First-principles data

crystal	system	theory	remark	²⁷Al isotropic hyperfine coupling constant [MHz]	²⁷Al anisotropic hyperfine constant b (A∥ = a + 2b) [MHz]
corundum (alumina)	point defect Co<sub>Al</sub>, charge -2, spin 1, about C3 symmetry, nucleus: Al with 6 O at 1.77 to 2.02 Å, 3.18 Å from the atom with the most spin, mean of 3 alike	PBEsol on HSE06 geometries	the isotropic part lacks core polarization	-0.63	0.60